| Crystal | Symmetry | System | Theory | Remark | Result | lab value |
|---|---|---|---|---|---|---|
| GeNbTe6 | Pm, no. 6 | - | r²SCAN+rVV10 | - | magnetic moment 0.00 μB per atom | - |
| Sc8C3OS4 | R-3m, no. 166 | - | PBEsol | - | shear modulus μ 98 GPa; modulus of elasticity in tension 237 GPa | - |
| HfGeTe | P4/nmm | - | r2SCAN | - | width of the photon-energy interval showing hyperbolic behaviour 0.50 eV; CIELAB chroma C*ab 3; lightness index L* 73; a* -1; CIE 1976 colour parameter b* -3; smallest principal value of ħω_p 1.11 eV | - |
| scandium telluride ScTe | P6_3/mmc, no. 194 | - | HSE06 with spin-orbit coupling | - | Weyl node separation (nodes closest to EF, HSE06) 0.00 Å⁻¹; log₁₀ of the HSE06 free-electron density n (cm⁻³) at room temperature 20.82 | - |
| AuSi | Cmcm | (001) surface | PBEsol | - | surface energy γ 0.99 J/m^2 | - |
| zinc telluride ZnTe | F-43m, no. 216 | temperature: 300 | Boltzmann equation in PET-MAD, on a structure that the potential relaxed and DFT didn't | - | orientationally averaged κph at room temperature from the BTE with MLIP force constants 27.99 W/(m·K); maximum directional lattice thermal conductivity κ_lat at room temperature (BTE with MLIP force constants) 27.99 W/(m·K); lowest directional lattice thermal conductivity at room temperature from the Boltzmann transport equation with a machine-learning interatomic potential 27.99 W/(m·K); κL anisotropy (max/min) at room temperature from the phonon BTE with an ML potential 1.00; mean phonon thermal conductivity κph at room temperature for isotopically pure material (Boltzmann transport, machine-learned force field) 29.33 W/(m·K); average fractional linewidth Γ/ω at room temperature from the phonon BTE with an ML potential 1.00 % | thermal conductivity 0.18 W/(cm K) (cubic, 300 K) |
| scandium hafnium nitride ScHf5N5 | C2/m, no. 12 | - | r2SCAN | - | D_calc 12.12 g/cc; energy relative to the most stable decomposition products 32 meV/atom; cohesive energy (E_coh) 7.25 eV/atom; D(EF) 0.34 per eV per atom | - |
| K2Te3O7 | P-1, no. 2 | - | r2SCAN | - | formation energy from the elements -1.36 eV/atom | - |
| CoIn | P6/mmm | - | r2SCAN | - | formation energy from the elements 0.02 eV/atom | - |
| magnesium mercury oxide Mg3HgO4 | Pmn2_1, no. 31 | - | derived from AMSET without the carriers' screening of phonons (r²SCAN's bands fitted to HSE06's, with spin-orbit coupling), and from the phonons' Boltzmann equation (r²SCAN) | - | ZT_max (p-type, T = 900 K, κph scaled from 300 K) 0.115 | - |
| magnesium uranium fluoride MgUF6 | Fm-3m, no. 225 | - | r2SCAN | the magnetic order is undecided | maximum local magnetic moment 1.66 μB; saturation magnetization 0.16 T; min(E_non-FM) − EFM 0.0 meV per magnetic atom | - |
| CsSb2S4 | P-1 | (10-1) surface | r2SCAN | - | surface energy γ 0.12 J/m^2 | - |
| russellite Bi2WO6 | - | - | PBEsol | - | magnetic moment 0.00 μB per atom | - |
| GeTeSe | P21/m | (101) surface | r²SCAN+rVV10 | - | surface energy γ 0.32 J/m^2 | - |
| K3Sr2SbO6 | C2/m, no. 12 | - | DD-r²SCANH with spin-orbit coupling | - | offset of the lowest direct gap above the band gap computed with DD-r²SCANH 0.00 eV | - |
| popovite (Cu5O2(AsO4)2) | - | - | PBE0 | - | PBE0 band gap 3.90 eV | - |
| AgGaAl2As2Te2 | P-4m2 | - | HSE06 | - | volume 26.7 A^3/atom | - |
| calcium lead selenide CaPb3Se4 | Cmmm, no. 65 | (110) surface plane | r²SCAN+rVV10 | - | surface energy γ 0.51 J/m^2 | - |
| CaSn2O5 | Pbam | - | r2SCAN | - | D_calc 5.62 g/cc; energy relative to the most stable decomposition products 36 meV/atom; cohesive energy (E_coh) 5.08 eV/atom | - |
| Mg-Ti compound MgTi3 | P6_3/mmc, no. 194 | - | r²SCAN, from the Fermi surface | - | average Drude plasma frequency 1.89 eV | - |
| Ra-Al compound Ra2Al | C2/m, no. 12 | - | r2SCAN | - | majority-minus-minority spin polarisation of the current 0.00 %; ħω_p (minimum over directions) 1.81 eV; largest principal value of the plasma frequency tensor 2.43 eV; resistivity scaling figure of merit ρ0 × λ 30.3 10⁻¹⁶ Ω m²; minimum ρλ over the transport axes 23.4 10⁻¹⁶ Ω m²; resistivity × electron MFP, worst axis 38.2 10⁻¹⁶ Ω m² | - |
| sodium nickel oxide Na2Ni3O5 | P-1, no. 2 | - | Boltzmann equation in r²SCAN+U | - | relative contribution of phonon coherences to the lattice thermal conductivity at room temperature (BTE, r2SCAN+U) 5.33 %; r2SCAN+U average phonon linewidth-to-frequency ratio at room temperature 1.3 % | - |
| Ag3AuTe2 | I4132 | - | r2SCAN | - | shear modulus μ 12 GPa; modulus of elasticity in tension 32 GPa | - |
| platinum silicide Pt4Si | P4/nmm, no. 129 | (113) surface plane | r²SCAN+rVV10 | - | surface energy γ 1.99 J/m^2 | - |